Computed values

hybrid DFT (HSE06) gives a Si atom (bonded to 1 F at 1.58 Å and 3 O at 1.62 to 1.64 Å; bonded to the added F; 0.9 Å into the amorphous SiO2 from the interface) at an O vacancy with added 2 F (charge 0; at the interface) in a stack of amorphous SiO2 on amorphous InGaZnO4 (model 2) (remark: one small model of the interface) a net charge on Si from ground-state IAO population analysis of 1.84 e.
LAK on r²SCAN geometries gives an In atom (bonded to 5 O and 1 H; to 6 O without the defect; 2.15 Å from the defect) at an O vacancy holding one H (charge +1; as H on metal; the missing O was bonded to 3 In; nearest metals In at 2.0 Å, In at 2.3 Å, In at 2.4 Å, In at 3.1 Å and In at 3.2 Å) in amorphous In-Zn oxide (In:Zn = 2:1) (remark: such values missed their lab check, which had only other elements; a learned potential made the glass; the structure isn't a minimum in HSE06) a nuclear quadrupole interaction constant C_Q(¹¹⁵In) of -163 MHz.